First-principles data

CuAgHgGeS3Te (space group P1) was studied in PET-OMat-S (machine-learned potential), where its formation energy equals -0.21 eV per atom.

Within BEEF-vdW, In4Sb3P (space group Cm) is found to have a formation energy of -0.09 eV per atom.

InAl2As2P (space group P3m1) was studied in DFT-PBEsol, where its formation energy equals -0.35 eV per atom.

Within DFT (LDA), InB4P5 (space group Imm2) is found to have a formation energy of -0.20 eV per atom.

Within DFT (LDA), Ga6P3As2Sb (space group P3m1) is found to have a formation energy of -0.27 eV per atom.

Within TPSS, In3GaTe4 (space group R3m) (remark: doubtful: it includes the strain energy of another functional's geometry) is found to have a formation energy of -0.29 eV per atom.

TaNbO2Br4I2 (space group Cm) was studied in SevenNet-l3i5+D3(BJ) (machine-learned potential), where its formation energy equals -1.48 eV per atom.

Within DFT-HSE06, ZrTiTe6 (space group Pm) (remark: doubtful: it includes the strain energy of another functional's geometry) is found to have a formation energy of -0.68 eV per atom.

Li2BaHfO4 (space group I-42m) was studied in MACE-MPA-0 (machine-learned potential), where its formation energy equals -2.82 eV per atom.

Within PET-OMAD-S (machine-learned potential), Sr2AgCuS4 (space group C2/m) is found to have a formation energy of -1.04 eV per atom.

Within DFT (LDA), Sc4AlN5 (space group Immm) is found to have a formation energy of -2.12 eV per atom.

Zr6Nb (space group R-3) was studied in DFT-HSE06, where its formation energy equals 0.13 eV per atom.

Within rVV10, L12 CrNi3 is found to have a formation energy of 0.01 eV per atom.

Within PET-OMat-S (machine-learned potential), Zr3CoZn2 (space group P4/mmm) (remark: not the ground state) is found to have a formation energy of -0.28 eV per atom.

Within DFT-PBEsol, Al2ZnGeO6 (space group R3) is found to have a formation energy of -2.36 eV per atom.

Within MACE-MPA-0 (machine-learned potential), InSbNAs (space group R3m) is found to have a formation energy of 0.29 eV per atom.